Simulation summary

r²SCAN, averaged at 300 K, over all directions gives BaSi$_7$P$_{10}$ [#1] an avg. m$_h$* of 1.35 m₀.
r²SCAN+rVV10, without spin-orbit coupling, averaged at 300 K, over all directions predicts that chalcopyrite cadmium silicon arsenide has an avg. m$_h$* of 0.29 m₀.
r²SCAN, averaged at 300 K, over all directions gives monoclinic GaAlO$_3$ an avg. m$_h$* of 3.49 m₀.
r²SCAN+rVV10, averaged at 300 K predicts that Bi2HfO4S [Pc] has an avg. m$_h$* of 1.26 m₀.
r²SCAN, without spin-orbit coupling, averaged at 300 K, over all directions gives ScSnS$_3$ [#151] an avg. m$_h$* of 0.57 m₀.
r²SCAN+rVV10, without spin-orbit coupling, averaged at 300 K, over all directions gives GaAlSi2As2 [P63mc] an avg. m$_h$* of 0.63 m₀.
r²SCAN, averaged at 300 K, over all directions predicts that Cd$_2$ZnS$_3$ [#44] has an avg. m$_h$* of 0.80 m₀.
r²SCAN, averaged at 300 K, over all directions gives Sr2OI2 [Ibam] an avg. m$_h$* of 1.45 m₀.
r²SCAN+rVV10, without spin-orbit coupling, averaged at 300 K gives SrPbSe$_2$ [#166] an avg. m$_h$* of 0.43 m₀.
r²SCAN, averaged at 300 K, over all directions gives KSbO(OH)4 [P-1] an avg. m$_h$* of 5.49 m₀.
r²SCAN, without spin-orbit coupling, averaged at 300 K, over all directions gives ZrNH [#216] an avg. m$_h$* of 0.93 m₀.
r²SCAN, averaged at 300 K, over all directions predicts that Ca$_3$Al$_2$Si$_3$O$_{12}$ [#230] has an avg. m$_h$* of 6.92 m₀.